amorphous Ga-Zn oxide (Ga:Zn = 1:2), O atom (neighbours Ga at 1.88 Å (which has 4 O), Zn at 1.95 Å (4 O), Zn at 1.99 Å (4 O)), defect-free, quenched sample 2 | r2SCAN (remark: not checked against measurements; a learned potential made the glass) | initial-state contribution to the O 1s binding energy shift from the average over O atoms in the defect-free film -0.53 eV
interstitial hydrogen in amorphous In₂O₃, S7 (180-atom structural model) | r2SCAN + transition-state theory (remark: a learned potential made the glass; not checked against measurements) | ratio of proton to deuteron diffusion coefficients at 100 °C 3.1 | ratio of proton to deuteron diffusion coefficients at 200 °C 2.4 | ratio of proton to deuteron diffusion coefficients at 300 °C 2.2 | ratio of proton to deuteron diffusion coefficients at 400 °C 2.0
clean (111) surface of copper, reaction [C5H7O2]* + Zr(NMe2)4 → NMe2* + [C5H7O2]Zr(NMe2)3* (Zr(NMe2)4 = tetrakis(dimethylamido)zirconium) at a full inhibitor layer of acetylacetone (enol) (bound by Hacac → C5H7O2* + ½ H2; 2.7 per nm²), less one molecule per cell,, slab cell with a surface area of 1.48 nm² | optB88-vdW//r2SCAN+rVV10 (remark: not checked against measurements; a product has no bond to the surface, and might desorb) | reaction energy with the products still adsorbed, referenced to the separated reactants -2.17 eV
GaAs in F-43m, ordered alloy with Mg on 1 of 8 Ga sites, neutral Ga7MgAs8 cell of symmetry F-43m, in tension along [111], other stresses relaxed | r2SCAN | true tensile stress at 14.4% strain 11.3 GPa | true tensile stress at 15% strain 11.2 GPa | true tensile stress at 15.6% strain 11.2 GPa | true tensile stress at 16.2% strain 10.1 GPa | true tensile stress at 17.5% strain 6.98 GPa
ZrF₄ on α-cristobalite SiO₂(101) with 4.9 single silanols per nm², 0.61 intact molecules per nm² | HSE06-D3//r2SCAN+rVV10 (remark: the same calculation in r2SCAN+rVV10 missed its lab check) | adsorption energy (negative if bound) -1.55 eV
a-InGaZnO (In:Ga:Zn = 10:1:1), O atom (bonded to 4 In; 2.87 Å from the defect) at an O vacancy holding one H (charge -1; as H on metal; the missing O was bonded to 3 In; nearest metals In at 2.1 Å, In at 2.2 Å, In at 2.3 Å, In at 2.6 Å and In at 3.6 Å) | LAK on r2SCAN geometries (remark: such values missed their lab check; a learned potential made the glass; it may ionize in a larger cell; metals trap two of the electrons, and in HSE06 such forms are almost never as stable as charge +1) | ¹⁷O quadrupole coupling C_Q (eQV_zz/h) 1.44 MHz
a-InGaZnO (In:Ga:Zn = 2:3:1), O atom (neighbours In at 2.06 Å (which has 6 O), In at 2.09 Å (4 O), In at 2.12 Å (6 O); 3.33 Å from the defect) at an O vacancy holding one H (charge 0; as H on metal; the missing O was bonded to 2 In and 2 Ga; nearest metals In at 1.7 Å, Zn at 1.8 Å, Ga at 2.2 Å, Ga at 3.2 Å and Ga at 3.6 Å) | HSE06 on r2SCAN geometries (remark: a learned potential made the glass; it may ionize in a larger cell; this form is never the stable one in HSE06) | l = 0 component of the spin population in the atom's PAW augmentation sphere 0.007 electrons | l = 1 projected spin population in the atom's PAW augmentation sphere 0.052 electrons
the aqueous equilibrium [Ag(H2O)5]⁺ + I⁻ ⇌ [AgI(H2O)] + 4 H2O | PBE0-D3(BJ)/SMD//B3LYP-D4 with no outer waters (remark: the same calculation in ωB97M-V/SMD missed its lab check; the method's mean absolute error on like measurements is 8.8 log units; a structure keeps a stray imaginary mode) | log10 of the association constant at 25 °C 15.7
reaction Ru(cymene)* + O* → Ru(cyclo[C(CH(CH2)(CH3))CHCHC(CH3)CHCH])* + OH* on Ru(10-15), cymene: p-cymene | harmonic transition-state theory on RPBE//rev-vdW-DF2 | log10 of the site-normalized forward rate constant in s⁻¹ at unit coverages, 200 °C -2.5 | log10 of the site-normalized forward rate constant in s⁻¹ at unit coverages, 300 °C 0.2 | log10 of the site-normalized forward rate constant in s⁻¹ at unit coverages, 400 °C 2.1 | base-10 logarithm of the per-site reverse rate constant in s⁻¹ at 300 °C and unit coverages -0.4
Cu1 Sb2 Y1 in P4/nmm, #129, r²SCAN geometry | PBEsol | a-axis ρ₀λ figure of merit in the constant-mean-free-path approximation 14.3 ×10⁻¹⁶ Ω m² | product of bulk resistivity and electron mean free path for current along c, with constant mean free path 48.5 ×10⁻¹⁶ Ω m² | ρλ (constant λ, from direction-averaged σ) 18.7 ×10⁻¹⁶ Ω m²
gaseous ScCl3(CO)⁺, doublet, cation of: carbonyltrichloroscandium | ωB97X-D3(BJ) | zero-point energy EZP 0.294 eV | min. harmonic vib. freq. 25 cm-1 | highest ν_harm 2363 cm-1
IGZO in P2/m, #10, substitutional antimony on the gallium site, cation-ordered structure, total magnetic moment 1 μB for q = +1 and 0 μB for q = 0 | HSE06 + one-dimensional multiphonon theory (remark: one charge is never the lowest (negative U); near or past the s-wave limit, so it only shows fast capture; such values missed their lab check badly, and real capture can be far faster) | σn (direct multiphonon, 300 K, q = +1) 4.1e-13 cm² | σn (direct multiphonon, 150 K, q = +1) 4.3e-13 cm² | σn (direct multiphonon, 450 K, q = +1) 3.8e-13 cm² | Cn (300 K, direct multiphonon capture, defect charge q = +1 before capture) 9.5e-06 cm³/s | activation energy of the electron capture cross-section near 300 K, charge state +1 0.00 eV